{"compound": "CoNiAlIn", "space_group": "I4/mmm", "method": "PET-OMat-S (machine-learned potential)", "Hill-averaged shear modulus GH [GPa]": 39.06, "Young's modulus E in the Hill approximation [GPa]": 107.2, "highest Γ-point phonon frequency of the simulation cell [1/cm]": 268.2, "ΔE_mix vs. P4/mmm CoNiIn2 and P4/mmm CoNiAl2 [meV/atom]": 84.71, "Hill-averaged Poisson ratio": 0.372, "longitudinal wave speed cL in a polycrystal [km/s]": 4.947}
{"compound": "Al3InGa2Se4S2", "space_group": "Cm", "method": "PET-OMat-S+D3(BJ) (machine-learned potential)", "Hill-averaged shear modulus GH [GPa]": 17.24, "Young's modulus E in the Hill approximation [GPa]": 43.33, "highest Γ-point phonon frequency of the simulation cell [1/cm]": 450.6, "ΔE_mix vs. Cm In2GaSe2S and Cm Al2GaSe2S [meV/atom]": -4.707}
{"compound": "Hg2MgZn3Se6", "space_group": "P1", "method": "MACE-MPA-0 (machine-learned potential)", "Hill-averaged shear modulus GH [GPa]": 18.41, "Young's modulus E in the Hill approximation [GPa]": 48.94, "highest Γ-point phonon frequency of the simulation cell [1/cm]": 263.3, "ΔE_mix vs. Imm2 HgZn2Se3 and Imm2 HgMg2Se3 [meV/atom]": 4.521}
{"compound": "ordered Na0.25Li0.75I", "space_group": "Pm-3m", "method": "PBE", "Hill-averaged shear modulus GH [GPa]": 12.35, "Young's modulus E in the Hill approximation [GPa]": 30.60, "highest Γ-point phonon frequency of the simulation cell [1/cm]": 181.4, "Hill-averaged Poisson ratio": 0.238, "longitudinal wave speed cL in a polycrystal [km/s]": 3.050, "transverse elastic wave velocity in the polycrystal [km/s]": 1.788}
{"compound": "Hf8C5N", "space_group": "C222", "method": "PET-OMat-S (machine-learned potential)", "Hill-averaged shear modulus GH [GPa]": 123.7, "Young's modulus E in the Hill approximation [GPa]": 307.2, "highest Γ-point phonon frequency of the simulation cell [1/cm]": 643.2, "ΔE_mix vs. I4/mmm Hf4N3 and I4/mmm Hf4C3 [meV/atom]": -15.01, "Hill-averaged Poisson ratio": 0.242, "longitudinal wave speed cL in a polycrystal [km/s]": 5.362}
{"compound": "CsKMnH6", "space_group": "F-43m", "method": "PBEsol", "Hill-averaged shear modulus GH [GPa]": 5.94, "Young's modulus E in the Hill approximation [GPa]": 15.68, "elastic constant C11 [GPa]": 23.70, "elastic constant C12 [GPa]": 9.96, "elastic constant C44 [GPa]": 5.38, "maximum site-projected spin moment [Bohr magnetons]": 2.997}
{"compound": "ScIn2GaO6", "space_group": "R3", "method": "SevenNet-0 (machine-learned potential)", "Hill-averaged shear modulus GH [GPa]": 60.76, "Young's modulus E in the Hill approximation [GPa]": 162.2, "elastic constant C11 [GPa]": 272.5, "elastic constant C12 [GPa]": 144.1, "elastic constant C13 [GPa]": 110.7, "elastic constant C33 [GPa]": 216.3}
{"compound": "InGa3SbP3", "space_group": "R3m", "method": "PET-OMat-S (machine-learned potential)", "Hill-averaged shear modulus GH [GPa]": 35.27, "Young's modulus E in the Hill approximation [GPa]": 88.26, "highest Γ-point phonon frequency of the simulation cell [1/cm]": 316.2, "ΔE_mix vs. P-43m In4SbP3 and P-43m Ga4SbP3 [meV/atom]": 16.09, "Hill-averaged Poisson ratio": 0.251, "empirically predicted hardness HV [GPa]": 5.325}